DFT results

Calculations on Li₁₅SnSb₂ (space group P-3m1, #164) with r²SCAN yield a r2SCAN resistivity of a square wire of width 8 nm at 300 K of 49.3 micro-ohm cm.
With r²SCAN, we obtain for CrB-type HfAl (space group Cmcm, #63) a r2SCAN resistivity of a square wire of width 8 nm at 300 K of 19.6 micro-ohm cm.
Calculations on Ba2Hg (space group I4/mmm) with r²SCAN yield a r2SCAN resistivity of a square wire of width 8 nm at 300 K of 49.5 micro-ohm cm.
With r²SCAN, we obtain for Sc2TcAg2 (space group I4/mmm) a r2SCAN resistivity of a square wire of width 8 nm at 300 K of 15.4 micro-ohm cm.
Calculations on Mg2Be2As3 (space group R-3m) with r²SCAN yield a r2SCAN resistivity of a square wire of width 8 nm at 300 K of 61.1 micro-ohm cm.
With r²SCAN, we obtain for Lu4PNCl4 (space group P-3m1) a r2SCAN resistivity of a square wire of width 8 nm at 300 K of 48.0 micro-ohm cm.
With r²SCAN, we obtain for LiLaI₂ (space group P-3m1, #164) a r2SCAN resistivity of a square wire of width 8 nm at 300 K of 65.5 micro-ohm cm.
Calculations on 1T-NiTe2 (space group P-3m1) with r²SCAN yield a r2SCAN resistivity of a square wire of width 8 nm at 300 K of 42.8 micro-ohm cm.
Calculations on RbYHg₄ (space group P6/mmm, #191) with r²SCAN yield a r2SCAN resistivity of a square wire of width 8 nm at 300 K of 73.3 micro-ohm cm.
With r²SCAN, we obtain for ZrCuSi (space group P4/nmm, #129) a r2SCAN resistivity of a square wire of width 8 nm at 300 K of 32.5 micro-ohm cm.
Calculations on Pt2CuIn (space group P4/mmm) with r²SCAN yield a r2SCAN resistivity of a square wire of width 8 nm at 300 K of 16.5 micro-ohm cm.
With r²SCAN, we obtain for SrIrN (space group P4₂/mmc, #131) a r2SCAN resistivity of a square wire of width 8 nm at 300 K of 5.4 micro-ohm cm.
With r²SCAN, we obtain for NiAs-type PtBi a r2SCAN resistivity of a square wire of width 8 nm at 300 K of 22.0 micro-ohm cm.
With r²SCAN, we obtain for Li₅BCH₂ (space group P-6m2, #187) a r2SCAN resistivity of a square wire of width 8 nm at 300 K of 24.3 micro-ohm cm.
Calculations on SrPdH2 (space group P4/mbm) with r²SCAN yield a r2SCAN resistivity of a square wire of width 8 nm at 300 K of 36.6 micro-ohm cm.
Calculations on LaNiSi3 (space group I4mm) with r²SCAN yield a r2SCAN resistivity of a square wire of width 8 nm at 300 K of 23.3 micro-ohm cm.
Calculations on CaYSe2 (space group P4/mmm) with r²SCAN yield a r2SCAN resistivity of a square wire of width 8 nm at 300 K of 37.3 micro-ohm cm and an electron–phonon resistivity ρ_e-ph at 300 K times mass density of 120.6 μΩ cm g/cm³.
Calculations on ScRhPd₂H₂ (space group C2, #5) with r²SCAN yield a r2SCAN resistivity of a square wire of width 8 nm at 300 K of 32.1 micro-ohm cm.
With r²SCAN, we obtain for NiH (space group P6₃/mmc, #194) a r2SCAN resistivity of a square wire of width 8 nm at 300 K of 12.7 micro-ohm cm.
With r²SCAN, we obtain for Th₂B₃C₂ (space group Cmmm, #65) a r2SCAN resistivity of a square wire of width 8 nm at 300 K of 29.0 micro-ohm cm.
Calculations on MgAgGe (space group P4/nmm) with r²SCAN yield a r2SCAN resistivity of a square wire of width 8 nm at 300 K of 26.7 micro-ohm cm.
Calculations on PtTeSe (space group P-3m1, #164) with r²SCAN yield a r2SCAN resistivity of a square wire of width 8 nm at 300 K of 166.7 micro-ohm cm.
Calculations on NiRuBeSi (space group F-43m, #216) with r²SCAN yield a r2SCAN resistivity of a square wire of width 8 nm at 300 K of 34.9 micro-ohm cm.
Calculations on CaHg₂ (space group P6/mmm, #191) with r²SCAN yield a r2SCAN resistivity of a square wire of width 8 nm at 300 K of 28.5 micro-ohm cm.
Calculations on Ca2CoRhH6 (space group Fm-3m) with r²SCAN yield a r2SCAN resistivity of a square wire of width 8 nm at 300 K of 8.7 micro-ohm cm.
Calculations on Ni₂InSb (space group Pmma, #51) with r²SCAN yield a r2SCAN resistivity of a square wire of width 8 nm at 300 K of 17.0 micro-ohm cm.
Calculations on Sc₃InO (space group Pm-3m, #221) with r²SCAN yield a r2SCAN resistivity of a square wire of width 8 nm at 300 K of 50.5 micro-ohm cm.
With r²SCAN, we obtain for CaTaB₄ (space group P6/mmm, #191) a r2SCAN resistivity of a square wire of width 8 nm at 300 K of 27.5 micro-ohm cm.
Calculations on ScTiN₂ (space group R-3m, #166) with r²SCAN yield a r2SCAN resistivity of a square wire of width 8 nm at 300 K of 28.8 micro-ohm cm.
With r²SCAN, we obtain for Li₂MgSi (space group Fm-3m, #225) a r2SCAN resistivity of a square wire of width 8 nm at 300 K of 48.0 micro-ohm cm.
Calculations on K5H2 (space group R-3m) with r²SCAN yield a r2SCAN resistivity of a square wire of width 8 nm at 300 K of 22.2 micro-ohm cm.
With r²SCAN, we obtain for RhIrP (space group F-43m, #216) a r2SCAN resistivity of a square wire of width 8 nm at 300 K of 14.2 micro-ohm cm.